{"compound": "Si₆Ge₅C", "space_group": "Cm", "method": "DFT (LDA)", "remark": "doubtful: the gap is so narrow that the bands may be crossed or inverted", "calculated smallest direct gap [eV]": 0.305}
{"compound": "HgCdSe₂", "space_group": "P3m1", "system": "+1.2% strain applied along the [11̄00] axis", "method": "optB88-vdW", "remark": "without LO-TO splitting", "top optical phonon [cm-1]": 172}
{"compound": "beta-SnSe", "system": "biaxially strained by +0.8% in the (010) plane", "method": "rev-vdW-DF2", "lowest optical phonon at the zone centre (negative if imaginary) [cm⁻¹]": -52.14}
{"compound": "RbLaSn2O6", "space_group": "P4/mmm", "method": "DFT-PBE", "lowest optical phonon at the zone centre (negative if imaginary) [cm⁻¹]": -36.84}
{"compound": "CdK₄P₂", "space_group": "R3̄m", "method": "DFT-PBE", "hole mass (harmonic mean over directions) [m_e]": 2.251}
{"compound": "VFeO3", "space_group": "R32", "method": "DFT-PBEsol", "volume [Å³/atom]": 10}
{"compound": "Sn₂LaLiO₆", "space_group": "Fm3̄m", "method": "PBEsol+D3(BJ)", "calculated smallest direct gap [eV]": 1.331}
{"compound": "TaNb₃CN₃", "space_group": "Pmm2", "system": "in the Nb₃VCN₃ lattice", "method": "rSCAN", "density of states within about 0.2 eV of the Fermi level [states/eV per atom]": 0.439}
{"compound": "Pt2Ge", "space_group": "P63/mmc", "method": "SCAN", "remark": "doubtful: it includes the strain energy of another functional's geometry", "energy of formation [eV/atom]": -0.2}
{"compound": "AlTa₄Te₈", "space_group": "F4̄3m", "method": "optB88-vdW", "remark": "doubtful", "density of states within about 0.4 eV of the Fermi level [states/eV per atom]": 0.473}
{"compound": "Hf₂ZrPb₃O₉", "space_group": "Cm", "method": "DFT-PBEsol", "remark": "doubtful", "mean electron mass [m_e]": 0.35}
{"compound": "AlScN₂", "space_group": "R3̄m", "system": "biaxially strained by -1% in the (101̄0) plane", "method": "rev-vdW-DF2", "volume [Å³/atom]": 10}